compound & system & functional & remark & result \\
\hline
an isolated pair of neutral C and Cr atoms & lowest electronic state found, relative to the separate atoms & scalar-relativistic LDA & not checked against measurements & pair potential V(r) at r = 0.8 Å 51.98 eV; pair potential V(r) at r = 0.9 Å 26.49 eV; pair potential V(r) at r = 1 Å 12.41 eV; pair potential V(r) at r = 1.1 Å 4.404 eV; pair potential V(r) at r = 1.2 Å -0.246 eV; pair potential V(r) at r = 1.3 Å -2.888 eV \\
neutral Sc atom interacting with a neutral Ir atom in vacuum & lowest electronic state found, relative to the separate atoms & scalar-relativistic PBE0 & not checked against measurements & pair potential V(r) at r = 0.7 Å 667.3 eV; pair potential V(r) at r = 0.8 Å 382.9 eV; pair potential V(r) at r = 0.9 Å 224.1 eV \\
neutral In atom interacting with a neutral La atom in vacuum & lowest electronic state found, relative to the separate atoms & scalar-relativistic ωB97M-V & not checked against measurements & pair potential V(r) at r = 0.35 Å 9905.9 eV; pair potential V(r) at r = 0.4 Å 6916.2 eV; pair potential V(r) at r = 0.45 Å 4954.4 eV; pair potential V(r) at r = 0.5 Å 3640.2 eV; pair potential V(r) at r = 0.6 Å 2011.4 eV; pair potential V(r) at r = 0.7 Å 1187.6 eV \\
neutral Si atom interacting with a neutral Cr atom in vacuum & lowest electronic state found, relative to the separate atoms & scalar-relativistic MP2 & not checked against measurements & pair potential V(r) at r = 1.1 Å 39.12 eV; pair potential V(r) at r = 1.2 Å 25.31 eV; pair potential V(r) at r = 1.3 Å 16.32 eV; pair potential V(r) at r = 1.4 Å 10.51 eV; pair potential V(r) at r = 1.5 Å 6.669 eV; pair potential V(r) at r = 1.6 Å 2.841 eV \\
neutral Ne atom interacting with a neutral Ru atom in vacuum & lowest electronic state found, relative to the separate atoms & scalar-relativistic MP2 & not checked against measurements & pair potential V(r) at r = 1.2 Å 28.69 eV; pair potential V(r) at r = 1.3 Å 18.58 eV; pair potential V(r) at r = 1.4 Å 12.16 eV; pair potential V(r) at r = 1.5 Å 8.120 eV; pair potential V(r) at r = 1.6 Å 5.346 eV; pair potential V(r) at r = 1.8 Å 2.651 eV \\
neutral Li atom interacting with a neutral Au atom in vacuum & lowest electronic state found, relative to the separate atoms & scalar-relativistic ωB97M-V & not checked against measurements & pair potential V(r) at r = 0.4 Å 745.8 eV; pair potential V(r) at r = 0.45 Å 534.8 eV; pair potential V(r) at r = 0.5 Å 391.5 eV; pair potential V(r) at r = 0.6 Å 221.7 eV; pair potential V(r) at r = 0.7 Å 132.5 eV; pair potential V(r) at r = 0.8 Å 81.64 eV \\
an isolated pair of neutral Li and Ge atoms & lowest electronic state found, relative to the separate atoms & scalar-relativistic LDA & not checked against measurements & pair potential V(r) at r = 0.7 Å 77.19 eV; pair potential V(r) at r = 0.8 Å 47.18 eV; pair potential V(r) at r = 0.9 Å 29.94 eV; pair potential V(r) at r = 1 Å 19.66 eV; pair potential V(r) at r = 1.1 Å 13.22 eV; pair potential V(r) at r = 1.2 Å 8.989 eV \\
an isolated pair of neutral Be and Y atoms & lowest electronic state found, relative to the separate atoms & scalar-relativistic r2SCAN & not checked against measurements & pair potential V(r) at r = 2.4 Å -0.789 eV \\
an isolated pair of neutral Li and Ca atoms & lowest electronic state found, relative to the separate atoms & scalar-relativistic r2SCAN & not checked against measurements & pair potential V(r) at r = 0.7 Å 79.43 eV; pair potential V(r) at r = 0.8 Å 54.61 eV; pair potential V(r) at r = 0.9 Å 37.31 eV; pair potential V(r) at r = 1 Å 25.39 eV; pair potential V(r) at r = 1.1 Å 17.33 eV; pair potential V(r) at r = 1.2 Å 11.98 eV \\
neutral Li atom interacting with a neutral Pd atom in vacuum & lowest electronic state found, relative to the separate atoms & scalar-relativistic Hartree-Fock & not checked against measurements & pair potential V(r) at r = 0.8 Å 63.72 eV; pair potential V(r) at r = 0.9 Å 39.45 eV; pair potential V(r) at r = 1 Å 24.56 eV; pair potential V(r) at r = 1.1 Å 15.47 eV; pair potential V(r) at r = 1.2 Å 9.889 eV; pair potential V(r) at r = 1.3 Å 6.351 eV \\
an isolated pair of neutral He and Ag atoms & lowest electronic state found, relative to the separate atoms & scalar-relativistic Hartree-Fock & not checked against measurements & pair potential V(r) at r = 0.3 Å 830.6 eV; pair potential V(r) at r = 0.35 Å 574.0 eV; pair potential V(r) at r = 0.4 Å 403.2 eV; pair potential V(r) at r = 0.45 Å 288.6 eV; pair potential V(r) at r = 0.5 Å 210.7 eV; pair potential V(r) at r = 0.6 Å 119.0 eV \\
neutral Ni atom interacting with a neutral Re atom in vacuum & lowest electronic state found, relative to the separate atoms & scalar-relativistic LDA & not checked against measurements & pair potential V(r) at r = 0.8 Å 401.1 eV; pair potential V(r) at r = 0.9 Å 231.1 eV \\